First-principles data

[HSE06 hybrid DFT] zinc-blende GeSi, Ga-for-Si substitution (GaSi), Δμ_i = 0 for all elements, relative to the elemental phases (remark: not checked against measurements): formation energy with the Fermi level at midgap = 0.07 eV, thermodynamically stable charge state at E_F = E_VBM + E_g/2 = -1 e, formation energy at the VBM for charge state 0 = 0.46 eV, formation energy at the VBM for charge state -1 = 0.62 eV
[HSE06 hybrid DFT] h-BN (space group P6₃/mmc), Mn at an interstitial site (Mnᵢ), Δμ_i = 0 for all elements, relative to the elemental phases (remark: a lower state may be missing; a hybrid suits this metal reservoir poorly; not checked against measurements): formation energy with the Fermi level at midgap = 3.06 eV, thermodynamically stable charge state at E_F = E_VBM + E_g/2 = 1 e, formation energy at the VBM for charge state +2 = -1.63 eV, formation energy at the VBM for charge state +1 = 0.30 eV, formation energy at the VBM for charge state 0 = 3.89 eV, formation energy at the VBM for charge state -1 = 9.35 eV
[HSE06 hybrid DFT] GeAsSe (space group Pnna), N-for-Se substitution (NSe), Δμ_i = 0 for all elements, relative to the elemental phases (remark: not checked against measurements): formation energy with the Fermi level at midgap = 2.37 eV, thermodynamically stable charge state at E_F = E_VBM + E_g/2 = -1 e, formation energy at the VBM for charge state +1 = 2.14 eV, formation energy at the VBM for charge state 0 = 2.71 eV, formation energy at the VBM for charge state -1 = 3.52 eV
[r2SCAN+rVV10 with HSE06 band edges] ZB InAs, Cu at an interstitial site (Cuᵢ), Δμ_i = 0 for all elements, relative to the elemental phases (remark: a lower state may be missing; not checked against measurements): formation energy with the Fermi level at midgap = 0.84 eV, thermodynamically stable charge state at E_F = E_VBM + E_g/2 = 1 e
[r2SCAN with HSE06 band edges] monoclinic HfO₂, F-for-O substitution (FO), at the 4e position with 3 Hf and 1 O nearest neighbours, average bond length 2.19 Å, with elemental reservoirs (remark: not checked against measurements): formation energy with the Fermi level at midgap = -0.81 eV, thermodynamically stable charge state at E_F = E_VBM + E_g/2 = 1 e
[HSE06 hybrid DFT] ferroelectric LiNbO₃ (space group R3c), H-for-O substitution (HO), Δμ_i = 0 for all elements, relative to the elemental phases (remark: not checked against measurements): formation energy with the Fermi level at midgap = 1.75 eV, thermodynamically stable charge state at E_F = E_VBM + E_g/2 = 3 e, formation energy at the VBM for charge state +3 = -6.09 eV, formation energy at the VBM for charge state +1 = 0.40 eV, formation energy at the VBM for charge state 0 = 4.78 eV
[HSE06 hybrid DFT] Pb₂ZrTiO₆ (space group R3m), Ga-for-Ti substitution (GaTi), Δμ_i = 0 for all elements, relative to the elemental phases (remark: a hybrid suits this metal reservoir poorly; not checked against measurements): formation energy with the Fermi level at midgap = 4.45 eV, thermodynamically stable charge state at E_F = E_VBM + E_g/2 = -1 e, formation energy at the VBM for charge state -1 = 6.41 eV
[HSE06 hybrid DFT] beta-Ga2O3 (space group C2/m), interstitial As, with the pure elements as reservoirs (remark: a lower state may be missing; not checked against measurements): formation energy with the Fermi level at midgap = 3.15 eV, thermodynamically stable charge state at E_F = E_VBM + E_g/2 = 3 e, formation energy at the VBM for charge state +3 = -3.19 eV, formation energy at the VBM for charge state +1 = 2.62 eV, formation energy at the VBM for charge state -1 = 9.51 eV
[HSE06 hybrid DFT] 3R-MoS2 (space group R3m), Na on Mo's site, with the pure elements as reservoirs (remark: a hybrid suits this metal reservoir poorly; not checked against measurements): formation energy with the Fermi level at midgap = 5.65 eV, thermodynamically stable charge state at E_F = E_VBM + E_g/2 = -1 e, formation energy at the VBM for charge state 0 = 6.23 eV, formation energy at the VBM for charge state -1 = 6.32 eV, formation energy at the VBM for charge state -2 = 7.07 eV, formation energy at the VBM for charge state -3 = 8.31 eV
[rev-vdW-DF2 with HSE06 band edges] tetragonal PbTiO₃, Mo-for-Ti substitution (MoTi), Δμ_i = 0 for all elements, relative to the elemental phases (remark: not checked against measurements): formation energy with the Fermi level at midgap = 3.57 eV, thermodynamically stable charge state at E_F = E_VBM + E_g/2 = 2 e
[rev-vdW-DF2 with HSE06 band edges] Si2CN4 (space group Aea2), Al on Si's site, with the pure elements as reservoirs (remark: not checked against measurements): formation energy with the Fermi level at midgap = -0.39 eV, thermodynamically stable charge state at E_F = E_VBM + E_g/2 = -1 e
[r2SCAN with HSE06 band edges] t-ZrO₂, Se-for-O substitution (SeO), Δμ_i = 0 for all elements, relative to the elemental phases (remark: not checked against measurements): formation energy with the Fermi level at midgap = 7.13 eV, thermodynamically stable charge state at E_F = E_VBM + E_g/2 = 0.00 e
[rev-vdW-DF2 with HSE06 band edges] cubic Y₂O₃ (space group Ia3̄), K-for-Y substitution (KY), substitutional 8a site bonded to 6 O, mean bond length at the site 2.28 Å, atoms exchanged with the pure elemental phases (remark: not checked against measurements): formation energy with the Fermi level at midgap = 6.42 eV, thermodynamically stable charge state at E_F = E_VBM + E_g/2 = -2 e
[r2SCAN with HSE06 band edges] rhombohedral BaTiO₃ (space group R3m), Cl at an interstitial site (Clᵢ), Δμ_i = 0 for all elements, relative to the elemental phases (remark: a lower state may be missing; the guest may have taken a host atom's site; not checked against measurements): formation energy with the Fermi level at midgap = 3.64 eV, thermodynamically stable charge state at E_F = E_VBM + E_g/2 = 1 e
[r2SCAN with HSE06 band edges] 3C-SiC, As-for-C substitution (AsC), Δμ_i = 0 for all elements, relative to the elemental phases (remark: not converged with the cell's size; not checked against measurements): formation energy with the Fermi level at midgap = 2.64 eV, thermodynamically stable charge state at E_F = E_VBM + E_g/2 = 1 e
[rev-vdW-DF2 with HSE06 band edges] wurtzite CdSe (space group P6₃mc), F at an interstitial site (Fᵢ), Δμ_i = 0 for all elements, relative to the elemental phases (remark: a lower state may be missing; not checked against measurements): formation energy with the Fermi level at midgap = -1.97 eV, thermodynamically stable charge state at E_F = E_VBM + E_g/2 = -1 e
[HSE06 hybrid DFT] cristobalite-like GeSe2 (space group I-42d), Br on Se's site, with the pure elements as reservoirs (remark: not checked against measurements): formation energy with the Fermi level at midgap = 0.56 eV, thermodynamically stable charge state at E_F = E_VBM + E_g/2 = 1 e, formation energy at the VBM for charge state +1 = -0.68 eV, formation energy at the VBM for charge state -1 = 2.20 eV
[r2SCAN with HSE06 band edges] MgO (space group Fm3̄m), Cl-for-O substitution (ClO), Δμ_i = 0 for all elements, relative to the elemental phases (remark: not checked against measurements): formation energy with the Fermi level at midgap = 4.51 eV, thermodynamically stable charge state at E_F = E_VBM + E_g/2 = 1 e
[rev-vdW-DF2 with HSE06 band edges] α-AlF3 (space group R-3c), interstitial Cu, with the pure elements as reservoirs (remark: a lower state may be missing; not checked against measurements): formation energy with the Fermi level at midgap = 2.42 eV, thermodynamically stable charge state at E_F = E_VBM + E_g/2 = 1 e
[rev-vdW-DF2 with HSE06 band edges] GeSi₃ (space group P4̄m2), Zr-for-Ge substitution (ZrGe), chemically ordered alloy, elemental reservoirs (Δμ_i = 0 for all species) (remark: not checked against measurements): formation energy with the Fermi level at midgap = 2.09 eV, thermodynamically stable charge state at E_F = E_VBM + E_g/2 = 0.00 e
[r2SCAN with HSE06 band edges] WO₃ (space group P2₁/c), Zr-for-W substitution (ZrW), Δμ_i = 0 for all elements, relative to the elemental phases (remark: not checked against measurements): formation energy with the Fermi level at midgap = -0.23 eV, thermodynamically stable charge state at E_F = E_VBM + E_g/2 = -2 e
[rev-vdW-DF2 with HSE06 band edges] w-InN, Mg at an interstitial site (Mgᵢ), Δμ_i = 0 for all elements, relative to the elemental phases (remark: an unsure finite-size correction; a lower state may be missing; not checked against measurements): formation energy with the Fermi level at midgap = -1.08 eV, thermodynamically stable charge state at E_F = E_VBM + E_g/2 = 2 e
[r2SCAN with HSE06 band edges] α-quartz SiO₂, Cu at an interstitial site (Cuᵢ), Δμ_i = 0 for all elements, relative to the elemental phases (remark: a lower state may be missing; not checked against measurements): formation energy with the Fermi level at midgap = 2.22 eV, thermodynamically stable charge state at E_F = E_VBM + E_g/2 = 1 e
[rev-vdW-DF2 with HSE06 band edges] zinc-blende InSb (space group F4̄3m), Na at an interstitial site (Naᵢ), Δμ_i = 0 for all elements, relative to the elemental phases (remark: an unsure finite-size correction; a lower state may be missing; not checked against measurements): formation energy with the Fermi level at midgap = -0.50 eV, thermodynamically stable charge state at E_F = E_VBM + E_g/2 = 1 e